[transition-state theory on rev-vdW-DF2//r2SCAN+rVV10] amorphous Al2O3 with 7.2 OH per nm², reaction O-H* + MoO2Br2 → O-MoO2Br* + HBr at a full inhibitor layer of aniline (bound by aniline + OH* → C6H6N* + H2O; 4.5 per nm²), 1.11 nm² cell, gas at 10 Pa (remark: not checked against measurements; from a constrained structure, not a true saddle; one patch of a glass that a learned potential made; the slab has a lower form; the top may be a constrained point on the way into the layer; with estimated vibrations): common logarithm of the forward reaction rate coefficient (per second, from the adsorbed state) at 400 °C = -1.6
[transition-state theory on HSE06-D3(BJ)//r2SCAN+rVV10] amorphous HfO2 with 6.7 OH per nm², reaction MoO2Cl2 → MoO2Cl* + Cl* at a full inhibitor layer of (dimethylamino)trimethylsilane (bound by SiMe3(NMe2) + H* → SiC3H9* + C2H7N; 2.5 per nm²), 1.19 nm² cell, gas at 10 Pa (remark: not checked against measurements; one patch of a glass that a learned potential made; with estimated vibrations): common logarithm of the forward reaction rate coefficient (per second, from the adsorbed state) at 400 °C = 2.8
[transition-state theory on optB88-vdW//r2SCAN+rVV10] a-SiO2 with an OH site density of 4.1 sites/nm², reaction [C2H3O2]* + Ru(acac)3 → acac* + [C2H3O2]Ru(acac)2 (Ru(acac)3 = tris(acetylacetonato)ruthenium) at a full inhibitor layer of acetic acid (bound by AcOH + OH* → C2H3O2* + H2O; 3.4 per nm²), less one molecule per cell,, 1.45 nm² cell, gas at 10 Pa (remark: not checked against measurements; crowded by its periodic images; one patch of a glass that a learned potential made; the slab has a lower form; with estimated vibrations): common logarithm of the forward reaction rate coefficient (per second, from the adsorbed state) at 250 °C = -11.4
[transition-state theory on optB88-vdW//r2SCAN+rVV10] amorphous Si3N4 surface with 4.3 NH2 nm⁻² and 4.3 NH nm⁻², reaction nPrCOOH → C4H7O2* + H* (by O-H scission, opening one of the surface's Si-N bonds; nPrCOOH = butanoic acid), 1.16 nm² cell, gas at 10 Pa (remark: r2SCAN+rVV10 missed its lab check on sticking probabilities; its edge-sharing tetrahedra may be unusually reactive; one patch of a glass that a learned potential made; the slab has a lower form; with estimated vibrations): common logarithm of the forward reaction rate coefficient (per second, from the adsorbed state) at 250 °C = 9.4
[transition-state theory on rev-vdW-DF2//r2SCAN+rVV10] bare (110) face of tungsten, reaction [C5H14NSi]* + AlCl3 → Cl* + [C5H14NSi]AlCl2* at a full inhibitor layer of (dimethylamino)trimethylsilane (bound by SiMe3(NMe2) → SiC5H14N* + ½ H2; 2.0 per nm²), 1.48 nm² cell, gas at 10 Pa (remark: not checked against measurements; a higher saddle may lie on the way; from a constrained structure, not a true saddle; with estimated vibrations): common logarithm of the forward reaction rate coefficient (per second, from the adsorbed state) at 250 °C = -3.4
[transition-state theory on rev-vdW-DF2//r2SCAN+rVV10] bare (0001) face of ruthenium, reaction Ru(chd)(CO)3 → Ru(chd)(CO)3* (between the inhibitors; Ru(chd)(CO)3 = tricarbonyl(1,3-cyclohexadiene)ruthenium) at a full inhibitor layer of butanal (bound by butanal → C4H7O* + ½ H2; 3.8 per nm²), less one molecule per cell,, 1.57 nm² cell, gas at 10 Pa (remark: not checked against measurements; from a constrained structure, not a true saddle; the inhibitors move aside, over an unknown barrier; the top may be a constrained point on the way into the layer; with estimated vibrations): common logarithm of the forward reaction rate coefficient (per second, from the adsorbed state) at 250 °C = 6.5
[transition-state theory on optB88-vdW//r2SCAN+rVV10] bare Cu(111), reaction iPrOH → C3H7O* + H* (by C-H scission; iPrOH = isopropanol), 0.88 nm² cell, gas at 10 Pa (remark: r2SCAN+rVV10 missed its lab check on sticking probabilities; a structure isn't fully relaxed; with estimated vibrations): common logarithm of the forward reaction rate coefficient (per second, from the adsorbed state) at 250 °C = 0.8
[transition-state theory on rev-vdW-DF2//r2SCAN+rVV10] clean TiN(100), reaction RuCp2 → C10H9Ru* + H* (by C-H scission, on the surface's metal atoms; RuCp2 = bis(cyclopentadienyl)ruthenium) at a full inhibitor layer of acetylacetone (enol) (bound by Hacac → C5H7O2* + ½ H2; 3.4 per nm²), 1.78 nm² cell, gas at 10 Pa (remark: not checked against measurements; from a constrained structure, not a true saddle; with estimated vibrations): common logarithm of the forward reaction rate coefficient (per second, from the adsorbed state) at 250 °C = -41.5